With DFT-PBEsol, we obtain for InNaS in R-3m a calculated band gap of 0.00 eV.
Calculations on CoPt6Rh2Sc3 in C2/m (-2.4% biaxial strain in the (001) plane) with DFT-HSE06 yield a calculated band gap of 0.00 eV.
With DFT-PBEsol, we obtain for Be2Hg3S4Se in Imm2 a calculated band gap of 0.37 eV.
Calculations on CN5NbTiW4 in Pm with DFT-PBEsol yield a calculated band gap of 0.00 eV.